mBEEF run on Ti4Se6TeS [P1], on the lattice of Mo4Se6TeS finished: near-Fermi-level density of states (DOS, window half-width ≈ 0.4 eV) = 0.293 states/eV per atom
r²SCAN run on Ti₄GaC₃ MAX phase, +2% biaxial strain in the (0001) plane, other dimensions held finished: near-Fermi-level density of states (DOS, window half-width ≈ 0.4 eV) = 0.248 states/eV per atom, E(ε) − E(0) = 14.08 meV per atom, average of the two in-plane principal stresses (tension taken as positive) = 9.196 GPa
r2SCAN+rVV10 run on NiCu₈In₅ [Amm2] finished: near-Fermi-level density of states (DOS, window half-width ≈ 0.4 eV) = 0.276 states/eV per atom
r²SCAN run on TaTi₂O₆ [P-31c] finished: near-Fermi-level density of states (DOS, window half-width ≈ 0.4 eV) = 0.433 states/eV per atom, spin polarization around the Fermi energy = 69.12 %, largest atomic spin magnetic moment = 0.511 μ_B, total energy minus that of the P-31m configuration in which 67% of pairs are unlike = 52.59 meV per atom